PBEsol predicts that Bi2S3Sb6Te9 (Pm) has a density of 6.298 g/cm^3, an avg. NN distance r_NN of 2.818 Å, a cell parameter a of 12.02 Å, a cell parameter along the b axis of 4.189 Å, a lattice parameter c of 13.12 Å and an angle between the a and c axes of the conventional cell of 107.2 °.

r²SCAN+D3(BJ) gives Br substituting for S (site 3 of 7) in TaW3S7Te (P1) (1 in 14) a substitutional energy of 0.25 eV.

AM05 gives Al2MgS4 (I-42m) an enthalpy of formation of -1.10 eV atom⁻¹.

HSE06 predicts that a (010)-oriented surface of BGa2P3 (Cm) (10.9 Å film) has a calculated VBM–CBM gap of 0.92 eV.

PBEsol gives a neutral scandium vacancy (VSc) (site 1 of 3) in Sc5Te8 (C2/m) (26-atom cell) a DOS near E_F (about ±0.4 eV) of 0.505 states/eV per atom.

PBEsol predicts that ε-Cu3Sn (Pmmn) has an enthalpy of formation of -0.02 eV atom⁻¹. In the lab, Cu3Sn (Pmmn) shows a formation enthalpy of -32.8 kJ/mol, or -0.085 eV/atom (orthorhombic Cu3Ti type).

PBEsol predicts that AuBi2Cu3Sn2 (P3m1) has a DOS near E_F (about ±0.2 eV) of 0.416 states/eV per atom, a Voigt–Reuss–Hill shear modulus of 28.87 GPa, a VRH Young's modulus of 78.06 GPa, a stiffness matrix element C11 of 117.0 GPa, a stiffness matrix element C12 of 78.75 GPa and a stiffness matrix element C13 of 63.88 GPa.

HSE06 predicts that a (001)-oriented surface of GeNb (P213) (12.7 Å film) (remark: doubtful: it includes the strain energy of another functional's geometry) has a surface energy per unit area of 1.89 J/m^2.

PBEsol gives a (001)-oriented surface of Cr2ScTe4 (C2/m) (12.2 Å film) a surface energy per unit area of 0.93 J/m^2.

r²SCAN gives iron on the rhodium site (FeRh) (14-fold site) in Pt3RhSc3 (R-3) (1 in 4) a cell parameter a of 12.17 Å, a lattice parameter c of 5.601 Å, an avg. dopant–NN distance (14 neighbors) of 2.929 Å and a volumetric strain based on volume per atom of -0.294 %.

MS1 gives LaNi2Si2 (P4/nmm) a DOS near E_F (about ±0.2 eV) of 0.609 states/eV per atom.

r²SCAN+rVV10 gives C2N4Ta3W3 (P3m1) a DOS near E_F (about ±0.4 eV) of 0.165 states/eV per atom.